Sr$_{4}$CaO$_{5}$(110) slab [I4/m, tetragonal], top layer SrO, then CaO, from the bulk band edges by r2SCAN -> EA 0.1 eV